Calculations on CdCu (P-6m2) with mBEEF yield a V/N of 16.3 A^3/atom.
Calculations on Ba4TeSI2 (P2/m) with r2SCAN+SOC yield an enthalpy of formation of -1.99 eV/atom.
Calculations on tetragonal Ca1 Sb1 Sc1 (P4/nmm) with r2SCAN+SOC yield a D(E) averaged from about 0.2 eV below to about 0.2 eV above EF of 0.838 states/eV per atom.
Calculations on tetragonal ordered Rb0.5K0.5NaS (P4mm) with r2SCAN+D3(BJ)-ATM yield a highest Γ-point phonon frequency of the simulation cell of 245.1 cm⁻¹ and an alloy formation enthalpy from the P4/nmm parent compounds KNaS and RbNaS of 4.422 meV/atom.